DFT results

* ordered Sr0.5Ca0.5O (space group I41/amd), ε_[110] = +3%, uniaxial: rigid-ion Morse (force field) volume 15.5 Å³ per atom
* Ti2TaZrN4 (space group I4/mmm), using the Ti2TaNbN4 cell parameters: r²SCAN basal-plane resistivity due to electron-phonon scattering at 300 K 26.93 uOhm cm, c-axis electron-phonon resistivity at 300 K 24.65 uOhm cm, EPC constant λ 1.331, 300 K electron mean free path 2.256 nm
* Na2YBiO4 (space group P2/m): r2SCAN+D3(BJ)-ATM frequency of the lowest Γ-point optical mode (negative values denote imaginary frequencies) 44.01 cm⁻¹, mean electronic dielectric constant ε_∞ 4.191, zero-frequency electronic refractive index (directional average) 2.047
* SrPbHf2O6 (space group Imm2): SevenNet-0+D3(BJ) (machine-learned potential) frequency of the lowest Γ-point optical mode (negative values denote imaginary frequencies) 41.10 cm⁻¹
* TiPdPtAu (space group I-4m2): EAM (force field) second-order elastic constant C44 58.57 GPa, Poisson's ratio ν_H in the Hill approximation 0.409, polycrystalline longitudinal sound velocity 3.930 km s⁻¹, aggregate shear-wave velocity V_S 1.544 km s⁻¹, Debye characteristic temperature from elastic data 206.1 K
* Pd5Pb7 (space group I4mm): r2SCAN+rVV10 enthalpy of formation -0.24 eV per atom
* Sn5GeSi2C2 (space group Cm): GGA-PBEsol density of electronic states g(E) within roughly 0.4 eV on either side of the Fermi level 0.096 states/eV per atom, Γ-point frequency of the computational cell's topmost phonon branch 603.6 cm⁻¹, energy relative to the composition-weighted average of Sn5GeSi4 and Sn5GeC4 in their Imm2 forms 59.80 meV atom⁻¹
* RbAlPH (space group P63mc), -1.5% biaxial strain in the (0001) plane: HSE ε_⊥ (normal to the (0001) plane) 1.003 %
* TaTi2Co9 (space group P-3m1): r²SCAN density 9.890 g cm⁻³, average distance from each atom to its closest neighbor 2.501 Å, unit-cell parameter a 5.037 Å, c 6.168 Å, average distance d_avg from Ti to the 12 nearest atoms 2.513 Å, average distance d_avg from Ta to the 12 nearest atoms 2.528 Å
* As2OSeS (space group P1), -2.4% biaxial strain in (010), no Poisson relaxation: LDA (remark: doubtful: it relaxed to a cell whose proportions differ from the given one's by over 8%) direction-averaged in-plane stress σ_ip (positive for tension) -2.055 GPa
* ordered Sn0.125Si0.875C (space group R3m): r²SCAN (remark: without LO-TO splitting) ω_max(Γ) 963 cm⁻¹
* AlPS4 (space group I-4): GGA-PBEsol frequency of the lowest Γ-point optical mode (negative values denote imaginary frequencies) 101.0 cm⁻¹, mean electronic dielectric constant ε_∞ 5.456, zero-frequency electronic refractive index (directional average) 2.336, Δn (n_e − n_o) 0.037